| Formula | Symmetry | Method | Remark | Result |
|---|---|---|---|---|
| rhombohedral BaGeF<sub>6</sub>(10-10)/cubic In<sub>2</sub>O<sub>3</sub>(100) interface | - | r2SCAN+rVV10 with HSE06 band edges | - | valence offset (film less substrate) -3.30 eV; conduction offset (film less substrate) 2.65 eV |
| hexagonal Be(0001) on an orthorhombic Mg<sub>2</sub>SiO<sub>4</sub>(100) substrate, lattice match 2 | - | r2SCAN+rVV10 with HSE06 band edges | this method failed a lab check: a barrier's change between two metals on one substrate | electron barrier 3.30 eV; hole barrier 3.48 eV |
| hexagonal KC<sub>9</sub> | No. 189 | r2SCAN | - | energy given off on taking up solid Mg 0.00 eV per Mg atom; mass that the first step takes up as Mg 0.0 % |
| hexagonal Ti(10-10) on a trirutile MgSb<sub>2</sub>O<sub>6</sub>(101) substrate | - | r2SCAN+rVV10 with HSE06 band edges | this method failed a lab check: a barrier's change between two metals on one substrate | electron barrier -0.217 eV; hole barrier 3.49 eV |
| I41/amd TiO2(112) on Pmc21 AlGaN2(100) [wurtzite (11-20)] | - | r2SCAN+rVV10 with HSE06 band edges | - | valence offset (film less substrate) -0.968 eV; conduction offset (film less substrate) -1.76 eV |
| cubic CaF<sub>2</sub>(111) grown on trigonal AlPO<sub>4</sub>(0001) | - | r2SCAN+rVV10 | - | shortest distance across 1.69 Å |
| hexagonal AlN(11-20)/trigonal Si<sub>3</sub>N<sub>4</sub>(10-10) interface | - | r2SCAN+rVV10 with HSE06 band edges | - | valence offset (film less substrate) -0.795 eV; conduction offset (film less substrate) -1.29 eV |
| tetragonal Nb<sub>3</sub>In | No. 123 | r2SCAN | - | formation energy -0.1 eV/atom |